First-principles data

* C13H22B2N2Zn (P-1): r2SCAN+rVV10 atomic volume 8.7 Å³ per atom
* CsCaI2Br (P4/mmm): r2SCAN+rVV10 formation enthalpy -1.97 eV/atom
* monoclinic NaCaGeO<sub>3</sub>(OH) (P2<sub>1</sub>): HSE06 calculated electronic band gap 5.64 eV
* rhombohedral Sr<sub>2</sub>Ca(AsO<sub>4</sub>)<sub>2</sub> (R-3m): r2SCAN electric field gradient V<sub>zz</sub> at Sr -10.5 ×10²¹ V/m², η of the EFG at Sr 0.00, magnitude of C<sub>Q</sub>(Sr) 77.5 MHz, highest-frequency Sr NQR line 12.9 MHz, electric field gradient V<sub>zz</sub> at Ca -4.47 ×10²¹ V/m², η of the EFG at Ca 0.00
* monoclinic Sr<sub>3</sub>Au<sub>2</sub>Sb<sub>2</sub> (C2/m): r2SCAN+rVV10 number of electrons in occupied 5d states per Au atom 9.8, Au 5d-band center vs. E<sub>F</sub> (occupied states) -4.44 eV, number of electrons in occupied 5s states per Sb atom 1.8, Sb 5s-band center vs. E<sub>F</sub> (occupied states) -9.25 eV, number of electrons in occupied 5p states per Sb atom 4.4, Sb 5p-band center vs. E<sub>F</sub> (occupied states) -2.24 eV
* triclinic K<sub>2</sub>PdS<sub>8</sub>O<sub>26</sub> (P-1): r2SCAN S–O nearest-neighbor distance 1.42 Å, Pd–O nearest-neighbor distance 2.02 Å, K–O nearest-neighbor distance 2.79 Å
* orthorhombic La<sub>3</sub>Cu<sub>9</sub>Zn<sub>2</sub> (Immm): r2SCAN average La Bader charge 1.42 e, average Cu Bader charge -0.46 e, average Zn Bader charge -0.06 e
* alpha-Na<sub>3</sub>AlH<sub>6</sub>: r2SCAN average Na Bader charge 0.85 e, average Al Bader charge 2.36 e, average H Bader charge -0.82 e
* trigonal TlCrGe<sub>2</sub>Br<sub>8</sub> (P-3): r2SCAN+U+rVV10 Ge–Br nearest-neighbor distance 2.41 Å, Cr–Br nearest-neighbor distance 2.51 Å, Tl–Br nearest-neighbor distance 3.44 Å
* tetragonal LaFe<sub>4</sub>Zn<sub>8</sub> (I4/mmm): r2SCAN largest magnetic moment from the spin density integrated over an atomic sphere 2.69 μ_B, altermagnetic stabilisation energy, min E<sub>other</sub> − min E<sub>AM</sub> -2.8 meV per magnetic atom
* monoclinic Li<sub>2</sub>YNpCl<sub>8</sub> (P2/m): r2SCAN+rVV10 μ_Np 3.65 μ_B
* tetragonal La<sub>2</sub>AgIn (P4/mmm): r2SCAN formation enthalpy -0.45 eV/atom
* tetragonal Mg<sub>3</sub>RhIn<sub>4</sub> (I4/mmm): r2SCAN formation enthalpy -0.19 eV/atom
* monoclinic Ba<sub>3</sub>Ti<sub>2</sub>MoO<sub>9</sub> (C2/m): r2SCAN+U ratio of bulk modulus to shear modulus 1.67, longitudinal acoustic velocity 7.06 km/s, transverse wave speed c<sub>T</sub> 4.07 km/s, average acoustic velocity 4.52 km/s, Debye characteristic temperature 572 K, glass limit of κ<sub>lat</sub> 1.5 W/(m·K)
* Ti5Nb2Rh (Fmm2): r2SCAN imaginary part of the interband dielectric function at 0.5 eV 97, imaginary part of the interband dielectric function at 0.75 eV 75, imaginary part of the interband dielectric function at 1 eV 47, imaginary part of the interband dielectric function at 1.25 eV 40, imaginary part of the interband dielectric function at 1.5 eV 29, imaginary part of the interband dielectric function at 2 eV 25
* Cs2UIBr5 (I4mm): r2SCAN+U occupied I 5p band center relative to the valence band maximum -1.20 eV, number of electrons in occupied 4p states per Br atom 5.4, occupied Br 4p band center relative to the valence band maximum -1.98 eV
* monoclinic Cs<sub>3</sub>La<sub>2</sub>YTe<sub>6</sub> (C2/m): r2SCAN+rVV10 splitting of the top two valence bands 0.00 eV
* monoclinic Hf<sub>2</sub>GaSi (P2<sub>1</sub>/m): r2SCAN average interband ε₂ between 800 and 2500 nm 20
* hexagonal ScCu<sub>6</sub>Ga<sub>4</sub> (P-6m2): r2SCAN Cu–Ga nearest-neighbor distance 2.36 Å, Sc–Ga nearest-neighbor distance 2.97 Å
* triclinic RbFeHfS<sub>3</sub> (P-1): r2SCAN calculated electronic band gap 0.38 eV
* monoclinic Cu<sub>2</sub>ZrTe<sub>2</sub>Se (C2/m): r2SCAN ratio of bulk modulus to shear modulus 1.96, longitudinal acoustic velocity 3.50 km/s, transverse wave speed c<sub>T</sub> 1.93 km/s, average acoustic velocity 2.15 km/s, Debye characteristic temperature 221 K, glass limit of κ<sub>lat</sub> 0.49 W/(m·K)
* triclinic C<sub>14</sub>H<sub>11</sub>ClO<sub>2</sub> (P-1): r2SCAN+rVV10 shifted to the HSE06 gap threshold energy for direct absorption of 1 per micrometer 3.30 eV, calculated energy difference ΔE (absorption onset minus band gap) 0.03 eV, threshold energy for direct absorption of 10 per micrometer 3.39 eV, absorption coefficient at 589 nm from direct transitions 0.00 per μm, theoretical maximum power conversion efficiency of a 0.5 μm thick solar cell from direct absorption 2.0 %
* C15H11Br2N3Zn (C2/c): r2SCAN+rVV10 electron effective mass in a direction tilted 10 degrees from the c axis 3.6 m_0, effective mass of electrons along the crystallographic b axis 6.5 m_0, electron effective mass at 10° from the normal to the bc plane 9.7 m_0
* ZnMnTa2O8 (C2): r2SCAN+U valence band effective density of states N<sub>v</sub> at 300 K 2.9e+20 per cm³, energy separation to the next valence band of the same spin 0.01 eV, absolute VBM↑–VBM↓ separation 0.09 eV
* ErMoB4 (Pbam): r2SCAN (remark: 4f levels left out) pressure coefficient of the band gap dE_g/dP -4.8 meV/GPa, calculated change in band gap per unit volumetric strain 1.09 eV, calculated a<sub>V</sub> (lowest direct gap) 0.76 eV, B 227 GPa
* monoclinic AgNiSe<sub>3</sub> (C2/m): r2SCAN rigidity modulus 24.0 GPa, Young's modulus 64.8 GPa, Poisson's coefficient ν 0.35, density 6.61 g/cm3, B 69.9 GPa, universal anisotropy index (5G_V/G<sub>R</sub> + K<sub>V</sub>/K<sub>R</sub> − 6) 0.65
* cubic ZrMn<sub>4</sub>Al (F-43m): r2SCAN imaginary part of the interband dielectric function at 3 eV 15, imaginary part of the interband dielectric function at 5 eV 8.5
* La6Pd2Sn (Immm): r2SCAN La 5d partial density of states at the Fermi level per eV per La atom 1.03, La 4f partial density of states at the Fermi level per eV per La atom 0.10, Pd 4d partial density of states at the Fermi level per eV per Pd atom 0.13, Sn 5s partial density of states at the Fermi level per eV per Sn atom 0.027, Sn 5p partial density of states at the Fermi level per eV per Sn atom 0.31
* orthorhombic HfTiMo (Amm2): r2SCAN average atomic basin volume of hafnium from Bader analysis 17.4 Å3, average atomic basin volume of titanium from Bader analysis 14.3 Å3, average atomic basin volume of molybdenum from Bader analysis 22.8 Å3
* trigonal Y<sub>3</sub>ZrAl<sub>8</sub> (P3m1): r2SCAN average Y Bader charge 1.38 e, average Zr Bader charge 0.98 e, average Al Bader charge -0.64 e
* cubic CsNa<sub>3</sub>Pb<sub>4</sub>Br<sub>12</sub> (Im-3): r2SCAN+rVV10 electric field gradient V<sub>zz</sub> at Cs 0.00 ×10²¹ V/m², electric field gradient V<sub>zz</sub> at Na 1.50 ×10²¹ V/m², η of the EFG at Na 0.15, magnitude of C<sub>Q</sub>(Na) 3.77 MHz, highest-frequency Na NQR line 1.89 MHz, electric field gradient V<sub>zz</sub> at Pb 0.151 ×10²¹ V/m²
* triclinic Hf<sub>2</sub>Ti<sub>4</sub>TaNb<sub>2</sub> (P-1): r2SCAN elastic stiffness constant C<sub>11</sub> 185 GPa, elastic stiffness constant C<sub>12</sub> 107 GPa, elastic stiffness constant C<sub>13</sub> 82.1 GPa, elastic stiffness constant C<sub>22</sub> 197 GPa, elastic stiffness constant C<sub>23</sub> 98.3 GPa, elastic stiffness constant C<sub>33</sub> 220 GPa